DFT results

formula  space group  method  energy above hull (E_hull) [meV per atom]  cohesive energy (E_coh) [eV/atom]  calculated density [g/cm^3]
As2P  C2/m  r²SCAN+rVV10  68  3.16  3.90